{"formula": "solution-phase reaction H2O + ZrF3(NH2) → NH3 + ZrF3(OH) (solvent: water)", "case": "1 molar in pure water, molecules treated as undissociated, explicit solvent omitted", "xc": "ωB97M-V/C-PCM//B3LYP-D4", "remark": "checked against only a few measurements", "free energy of reaction ΔGr (T = 25 °C) [kJ mol⁻¹]": -71.2}
{"formula": "the aqueous reaction HOCl + Ge(GeH3)4 → HCl + Ge(GeH3)3(OGeH3)", "case": "undissociated molecules at 1 mol/L in pure water, no explicit solvent", "xc": "PBE0-D3(BJ)/SMD//B3LYP-D4", "remark": "checked against only a few measurements", "free energy of reaction ΔGr (T = 25 °C) [kJ mol⁻¹]": -228.9}
{"formula": "the aqueous reaction Si(OH)3(N(CH3)(SiH3)) + HF → SiH3(NHCH3) + SiF(OH)3", "case": "undissociated molecules at 1 mol/L in pure water, no explicit solvent", "xc": "PBE0-D3(BJ)/SMD//B3LYP-D4", "remark": "checked against only a few measurements; the continuum hydrates HF too weakly", "free energy of reaction ΔGr (T = 25 °C) [kJ mol⁻¹]": -76.1}
{"formula": "solution-phase reaction SiF3(CH2CH3) + HF → CH3(CH3) + SiF4 (solvent: water)", "case": "1 molar in pure water, molecules treated as undissociated, explicit solvent omitted", "xc": "DLPNO-CCSD(T)/CBS//B3LYP-D4 plus ωB97M-V/SMD solvation", "remark": "checked against only a few measurements; the continuum hydrates HF too weakly", "free energy of reaction ΔGr (T = 25 °C) [kJ mol⁻¹]": -107.6}
{"formula": "solution-phase reaction HF + SiH(OH)(GeH3)2 → SiHF(GeH3)2 + H2O (solvent: water)", "case": "1 molar in pure water, molecules treated as undissociated, explicit solvent omitted", "xc": "ωB97M-V/SMD//B3LYP-D4", "remark": "checked against only a few measurements; the continuum hydrates HF too weakly", "free energy of reaction ΔGr (T = 25 °C) [kJ mol⁻¹]": -32.8, "electronic reaction energy ΔE [kJ mol⁻¹]": -41.2}
{"formula": "the aqueous reaction HF + Ti(OH)3(OTiF2(OH)) → TiF3(OH) + Ti(OH)4", "case": "undissociated molecules at 1 mol/L in pure water, no explicit solvent", "xc": "ωB97M-V/C-PCM//B3LYP-D4", "remark": "checked against only a few measurements", "free energy of reaction ΔGr (T = 25 °C) [kJ mol⁻¹]": -19.6}
{"formula": "solution-phase reaction HF + Sn(OH)3(OSnF3) → SnF4 + Sn(OH)4 (solvent: water)", "case": "1 molar in pure water, molecules treated as undissociated, explicit solvent omitted", "xc": "LC-ωPBE-D3(BJ)/SMD//B3LYP-D4", "remark": "checked against only a few measurements; the continuum hydrates HF too weakly", "free energy of reaction ΔGr (T = 25 °C) [kJ mol⁻¹]": -8.9}
{"formula": "the aqueous reaction HCl + In(OH)2(NHInCl2(H2O))(H2O) → In(OH)2(NH2)(H2O) + InCl3(H2O)", "case": "undissociated molecules at 1 mol/L in pure water, no explicit solvent", "xc": "LC-ωPBE-D3(BJ)/SMD//B3LYP-D4", "remark": "checked against only a few measurements", "free energy of reaction ΔGr (T = 25 °C) [kJ mol⁻¹]": -65.8}
{"formula": "reaction of H3PO4 with Al(OH)2(OAlCl2(H2O))(H2O) in water to give P(O)(OH)2(OAlCl2(H2O)) and Al(OH)3(H2O)", "case": "1 molar in pure water, molecules treated as undissociated, explicit solvent omitted", "xc": "DLPNO-CCSD(T)/CBS//B3LYP-D4 plus ωB97M-V/SMD solvation", "remark": "checked against only a few measurements", "free energy of reaction ΔGr (T = 25 °C) [kJ mol⁻¹]": 5.8}
{"formula": "the aqueous reaction SiF2(OH)(CH3) + H3PO4 → CH4 + SiF2(OH)(OP(O)(OH)2)", "case": "undissociated molecules at 1 mol/L in pure water, no explicit solvent", "xc": "PBE0-D3(BJ)/SMD//B3LYP-D4", "remark": "checked against only a few measurements", "free energy of reaction ΔGr (T = 25 °C) [kJ mol⁻¹]": -61.8}
{"formula": "solution-phase reaction H2O + Si(OH)3(CH2SiF3) → Si(OH)3(CH3) + SiF3(OH) (solvent: water)", "case": "1 molar in pure water, molecules treated as undissociated, explicit solvent omitted", "xc": "DLPNO-CCSD(T)/CBS//B3LYP-D4 plus ωB97M-V/SMD solvation", "remark": "checked against only a few measurements", "free energy of reaction ΔGr (T = 25 °C) [kJ mol⁻¹]": -87.0}
{"formula": "the aqueous reaction H2O2 + W(O)2(OH)(NHW(O)2(OH)) → W(O)2(OH)(NH2) + W(O)2(OH)(OOH)", "case": "undissociated molecules at 1 mol/L in pure water, no explicit solvent", "xc": "LC-ωPBE-D3(BJ)/SMD//B3LYP-D4", "remark": "checked against only a few measurements", "free energy of reaction ΔGr (T = 25 °C) [kJ mol⁻¹]": -29.9}
{"formula": "solution-phase reaction HOCl + Si(GeH3)4 → HCl + Si(GeH3)3(OGeH3) (solvent: water)", "case": "1 molar in pure water, molecules treated as undissociated, explicit solvent omitted", "xc": "PBE0-D3(BJ)/SMD//B3LYP-D4", "remark": "checked against only a few measurements", "free energy of reaction ΔGr (T = 25 °C) [kJ mol⁻¹]": -294.0}
{"formula": "HF(aq) + Ga(OH)2(OGaCl2(H2O))(H2O)(aq) → GaFCl2(H2O)(aq) + Ga(OH)3(H2O)(aq)", "case": "1 molar in pure water, molecules treated as undissociated, explicit solvent omitted", "xc": "PBE0-D3(BJ)/SMD//B3LYP-D4", "remark": "checked against only a few measurements; the continuum hydrates HF too weakly", "free energy of reaction ΔGr (T = 25 °C) [kJ mol⁻¹]": 11.5}
{"formula": "solution-phase reaction HOCl + SiH2(OH)(SiH3) → HCl + SiH2(OH)(OSiH3) (solvent: water)", "case": "1 molar in pure water, molecules treated as undissociated, explicit solvent omitted", "xc": "ωB97M-V/SMD//B3LYP-D4", "remark": "checked against only a few measurements", "free energy of reaction ΔGr (T = 25 °C) [kJ mol⁻¹]": -452.2, "electronic reaction energy ΔE [kJ mol⁻¹]": -458.6}
{"formula": "solution-phase reaction SiHF2(SiH3) + S(O)2(OH)(OOH) → H2SO4 + SiF2(OH)(SiH3) (solvent: water)", "case": "1 molar in pure water, molecules treated as undissociated, explicit solvent omitted", "xc": "PBE0-D3(BJ)/SMD//B3LYP-D4", "remark": "checked against only a few measurements", "free energy of reaction ΔGr (T = 25 °C) [kJ mol⁻¹]": -470.0}